{"formula": "tetragonal Ca5Si3", "sg": "I4/mcm, No. 140", "case": "relaxed using the r2SCAN functional", "xc": "LAK", "remark": "the structure isn't fully relaxed; its Fermi surface is small, so slight doping could change this greatly", "(ρ₀λ)_a, constant mean free path [×10⁻¹⁶ Ω m²]": 228, "ρ₀λ product along c (constant mean free path approximation) [×10⁻¹⁶ Ω m²]": 259, "constant-mean-free-path ρλ (harmonic mean over the three principal axes) [×10⁻¹⁶ Ω m²]": 237}
{"formula": "orthorhombic Sn5La2", "sg": "Cmmm, No. 65", "case": "crystal structure from r2SCAN, cell edges a, c, b in order of increasing length", "xc": "r²SCAN", "(ρ₀λ)_a, constant mean free path [×10⁻¹⁶ Ω m²]": 21.5, "product of bulk resistivity and electron mean free path for current along b, with constant mean free path [×10⁻¹⁶ Ω m²]": 43.0, "ρ₀λ product along c (constant mean free path approximation) [×10⁻¹⁶ Ω m²]": 23.9, "constant-mean-free-path ρλ (harmonic mean over the three principal axes) [×10⁻¹⁶ Ω m²]": 26.9}